At the DFT (r2SCAN) level, MnCoZn2 (I4/mmm) shows a density of states within about 0.2 eV of the Fermi energy of 0.280 states/eV per atom, a mean Fermi velocity ⟨v_F⟩ of 7.004 10⁵ m/s, a spin polarisation of the electronic states near the Fermi level of -8.94 %, a C11 of 138.6 GPa, a C12 of 176.8 GPa and a C13 of 90.56 GPa. At the DFT (PBEsol) level, Fe₂YO (Imma, orthorhombic) (-1% uniaxial strain along [010]) shows a volume of 13.8 Å^3/atom. According to DFT (r2SCAN), Pd₂NiGa (P4/mmm, tetragonal) has a volume of 13.6 Å^3/atom. According to DFT (PBEsol), K₂Ag₂TiSe₄ (C222, orthorhombic) has a median of the energy distribution of optical transitions of 4.195 eV. At the r2SCAN+rVV10 level, IrTe₆Br₃ (R-3c, rhombohedral) (+1.5% uniaxial strain along [0001], other dimensions held) shows a mean NN distance of 2.760 Å, a shortest bond length from Ir to its first coordination sphere of 2.683 Å and a longest Ir–X distance (X = first-shell neighbor) of 2.683 Å. According to DFT (PBEsol), AlSnSb (P-3m1, trigonal) (on the lattice of AlGeSb) has a calculated direct band gap of 0.891 eV. At the AM05 level, MoPd₃Si₅ (P3m1, trigonal) (on the lattice of MoNi3Si5) shows a density of states within about 0.2 eV of the Fermi energy of 0.401 states/eV per atom. According to DFT (r2SCAN), ordered RbKZnSi₀.₅Ge₀.₅ (Cm, monoclinic) (Cm order with 50% unlike pairs) has an E_f of -0.13 eV atom⁻¹.